Simulation summary

non-crystalline HfO₂ with 6.7 surface OH groups per square nanometer, reaction O-H* + Hf(NMe2)4 → O-Hf(NMe2)3* + HNMe2 (Hf(NMe2)4 = tetrakis(dimethylamido)hafnium) at a full inhibitor layer of benzoic acid (bound by PhCOOH + OH* → C7H5O2* + H2O; 5.0 per nm²), less one molecule per cell,, in-plane cell area 1.19 nm² by rev-vdW-DF2//r2SCAN+rVV10 (remark: not checked against measurements; a surface atom is drawn up, over an unknown barrier; one patch of a glass that a learned potential made; the inhibitors move aside, over an unknown barrier) -> ΔE, separated reactants → adsorbed products 1.47 eV